Computed values

crystal & system & method & remark & greatest depth of the He (below the host's highest atom, negative above it) [Å] & closest approach of the projectile to any H atom [Å] & closest approach of the projectile to any N atom [Å] & closest approach of the projectile to any Si atom [Å] & greatest recoil energy of any of the slab's Si atoms [eV] & greatest recoil energy of any of the slab's N atoms [eV] \\
\hline
rearranged form of amorphous Si3N4 with NH2 and NH & one impact of a neutral 25 eV He atom, incident along the normal, on a line that passes 1.12 Å from N 4.2 Å below the top and 0.41 Å from Si 5.2 Å below the top, slab at 0 K & r2SCAN molecular dynamics & the pseudopotentials make the closest collision's repulsion too low; one trajectory, not a mean; a learned potential made the glass & 4.57 & 0.99 & 1.24 & 0.92 & 2.88 & 1.47 \\